First-principles data

FrAlS2 in C2/c, on the lattice of FrGaS2
functional: DD-PBE0
calculated minimum direct band gap: 5.228 eV

ordered BCl0.5Br2.5 in Pm, at 2 GPa
functional: HSE06+D3
remark: without LO-TO splitting
top zone-centre optical mode: 921 cm⁻¹

NaPbIrH6 in F-43m
functional: DFT (LDA)
formation energy: -0.28 eV per atom

ordered Cd0.2Zn0.8Se0.8Te0.2 in R3m
functional: SOGGA
volume per atom: 24.2 Å³ per atom

HgBe2S2Te in P3m1
functional: DFT-r2SCAN
DOS within ~0.4 eV of EF: 0.251 states/eV per atom

Ag2P2O7 in C2/m, +1.12% shear strain between [001] and [010]
functional: SCAN+rVV10
remark: doubtful: the gap is so narrow that the bands may be crossed or inverted
calculated Eg: 0.04 eV

TaMo2VSi4 in Pmm2
functional: DFT-r2SCAN
volume per atom: 14.6 Å³ per atom

RbCdSbBr3Cl3 in P1
functional: DFT-PBEsol
remark: doubtful
CBM effective mass: 1.08 mₑ

Ag2HgSnS2Se2 in Fmm2, -1.2% biaxial strain in the (001) plane
functional: PET-OMAD-S (machine-learned potential)
remark: without LO-TO splitting
top zone-centre optical mode: 308 cm⁻¹

Cs2SI4Br2 in I4/mmm
functional: HISS+SOC
calculated Eg: 1.32 eV

tetragonal barium peroxide, +3.6% shear strain between [001] and [110]
functional: DFT-r2SCAN
average distance from each atom to its closest neighbor: 1.883 Å
shortest O–neighbor distance in the first coordination shell: 1.480 Å
maximum distance from O to its first-shell neighbors: 1.480 Å

CsKHgTe in F-43m
functional: DFT-PBEsol
CBM effective mass: 0.32 mₑ

ordered K3AgI0.5Br1.5 in C2
functional: DFT-PBEsol
GH: 6.14 GPa
VRH Young's modulus: 15.76 GPa
ν (Hill average): 0.283
polycrystalline P-wave velocity: 2.618 km/s
vt (polycrystal): 1.439 km/s

BeZnGe2As4 in I-4, +0.5% uniaxial strain along [110]
functional: DFT-HSE06
volume per atom: 21.3 Å³ per atom

ZrFe3Co2 in Imm2
functional: PBEsol+SOC
DOS within ~0.4 eV of EF: 1.091 states/eV per atom
highest spin moment of any atom: 2.823 μ_B
maximum absolute m_orb over all atomic sites: 0.116 μ_B

HfTiMoAu in P4mm
functional: DFT-r2SCAN
⟨vF⟩: 3.965 10⁵ m/s